First-principles data

## sarcopside-type Ni3P2O8 [P21/c]
r2SCAN+U results
bulk over shear modulus: 1.79
longitudinal sound speed: 6.72 km/s
transverse sound speed: 3.80 km/s
mean sound speed: 4.23 km/s
Debye temperature: 572 K
minimum lattice thermal conductivity: 1.6 W/(m K)

## Ir2RhSr2 [Immm]
r²SCAN results
remark: metallic, and in good metals electrons carry most of the heat
bulk over shear modulus: 2.38
longitudinal sound speed: 4.00 km/s
transverse sound speed: 2.08 km/s
mean sound speed: 2.33 km/s
Debye temperature: 245 K
minimum lattice thermal conductivity: 0.57 W/(m K)

## Ni12Ti [I4/mmm]
r²SCAN results
remark: metallic, and in good metals electrons carry most of the heat
bulk over shear modulus: 2.67
longitudinal sound speed: 5.99 km/s
transverse sound speed: 2.99 km/s
mean sound speed: 3.36 km/s
Debye temperature: 446 K
minimum lattice thermal conductivity: 1.3 W/(m K)

## HfIr3B4 [P63/m]
r²SCAN results
remark: metallic, and in good metals electrons carry most of the heat
bulk over shear modulus: 2.50
longitudinal sound speed: 5.31 km/s
transverse sound speed: 2.71 km/s
mean sound speed: 3.04 km/s
Debye temperature: 408 K
minimum lattice thermal conductivity: 1.2 W/(m K)

## Al2MgTe4 [I-4]
r2SCAN+rVV10 results
bulk over shear modulus: 1.86
longitudinal sound speed: 3.55 km/s
transverse sound speed: 1.99 km/s
mean sound speed: 2.21 km/s
Debye temperature: 207 K
minimum lattice thermal conductivity: 0.41 W/(m K)

## Na3As-type Li3P
r²SCAN results
bulk over shear modulus: 1.14
longitudinal sound speed: 7.80 km/s
transverse sound speed: 4.96 km/s
mean sound speed: 5.46 km/s
Debye temperature: 664 K
minimum lattice thermal conductivity: 1.6 W/(m K)

## AgCN4H4 [P-1]
r2SCAN+rVV10 results
bulk over shear modulus: 3.13
longitudinal sound speed: 3.78 km/s
transverse sound speed: 1.79 km/s
mean sound speed: 2.01 km/s
Debye temperature: 284 K
minimum lattice thermal conductivity: 0.92 W/(m K)

## AlFeMn2O6 [P1]
r2SCAN+U results
bulk over shear modulus: 2.43
longitudinal sound speed: 7.95 km/s
transverse sound speed: 4.10 km/s
mean sound speed: 4.59 km/s
Debye temperature: 638 K
minimum lattice thermal conductivity: 2.0 W/(m K)

## GaRh2Y3 [P4/mmm]
r²SCAN results
remark: metallic, and in good metals electrons carry most of the heat
bulk over shear modulus: 2.84
longitudinal sound speed: 4.44 km/s
transverse sound speed: 2.17 km/s
mean sound speed: 2.44 km/s
Debye temperature: 264 K
minimum lattice thermal conductivity: 0.64 W/(m K)

## Ir2Ba5 [C2/c]
r²SCAN results
remark: metallic, and in good metals electrons carry most of the heat
bulk over shear modulus: 2.42
longitudinal sound speed: 2.21 km/s
transverse sound speed: 1.14 km/s
mean sound speed: 1.28 km/s
Debye temperature: 113 K
minimum lattice thermal conductivity: 0.22 W/(m K)

## ReCrO4 [C2/m]
r2SCAN+U results
bulk over shear modulus: 2.07
longitudinal sound speed: 7.07 km/s
transverse sound speed: 3.83 km/s
mean sound speed: 4.28 km/s
Debye temperature: 586 K
minimum lattice thermal conductivity: 1.7 W/(m K)

## Al5Ni2Ba [Immm]
r²SCAN results
remark: metallic, and in good metals electrons carry most of the heat
bulk over shear modulus: 1.29
longitudinal sound speed: 5.82 km/s
transverse sound speed: 3.59 km/s
mean sound speed: 3.96 km/s
Debye temperature: 447 K
minimum lattice thermal conductivity: 1.0 W/(m K)